Computed values

When CH2CCHCCH* dissociation to CHCCHCCH* + H* at the (110) surface of molybdenum is calculated with optB88-vdW//rev-vdW-DF2 (remark: the same calculation in rev-vdW-DF2 missed its lab check), the E_a from the adsorbed reactant is 0.29 eV and the transition-state energy referenced to the vapor-phase reactant is -5.40 eV.
When an isolated pair of neutral Mg and Nb atoms (lowest electronic state found, spin-unrestricted) is calculated with scalar-relativistic ωB97M-V (remark: unlike r2SCAN's), the difference between the numbers of majority- and minority-spin electrons at 1.4 Å is 1 and the difference between the numbers of majority- and minority-spin electrons at 1.6 Å is 1.